Calculations on an interstitial H atom near the interface of Al2SiO5 with GaN(0001) (2.5 Å into the amorphous Al2SiO5 from interface 1, the Ga face, (0001), of GaN against Al2SiO5, bonded to 1 O at charge +1, bonded to 1 Al + 1 Si at charge -1) with HSE06 (remark: one site in one model) yield a total spin magnetic moment (q = +1) of 0.00 Bohr magnetons, a length of the shortest bond formed by the H atom, with O, charge state +1 of 1.038 Å and an IAO atomic charge of H for the defect in charge state +1 of 0.37 e.

With PBEsol on HSE06 geometries, we obtain for the Al–Ge complex (Al_{Zr}–Ge_{Zr}) in m-ZrO2 (charge 0, spin 1/2, about C1 symmetry, nucleus: O with 4 Zr at 2.13 to 2.29 Å, 2.83 Å from the atom with the most spin) (remark: a lower, rearranged state exists) an a_iso(¹⁷O) of -2.01 MHz, an anisotropic part b of the ¹⁷O hyperfine interaction (A∥ = a_iso + 2b) of -3.13 MHz, a CQ(¹⁷O) of 0.61 MHz and an integrated spin magnetization in the atom's Voronoi volume of 0.017 electrons.

With rev-vdW-DF2, we obtain for the reaction Al(CH3)3* → Al(CH3)2* + CH3* on Al-terminated γ-TiAl(110) precovered with 17.5 F per nm² (1.37 nm² cell) (remark: this method missed its lab check on clean surfaces' barriers; the surface itself rearranges; an adsorbed state may be short-lived; the layer has a lower arrangement that the search missed; the barrier may be too high, as the path starts above the reactants' lowest state; the search may have missed a lower arrangement of the layer; may include a further rebuilding of the surface) a forward activation barrier from the adsorbed reactant of 0.60 eV.

Calculations on Y migration by the vacancy mechanism in TaN (P-6m2) (on Ta's site, paired with a vacancy of Ta) with r2SCAN (remark: not checked against measurements; activation energies built on it missed their lab check) yield a migration barrier within the (001) plane of 3.91 eV, an upper-bound activation energy for migration in three dimensions of 4.19 eV and a highest saddle-point energy for solute jumps, relative to the most stable solute–vacancy pair of 1.73 eV.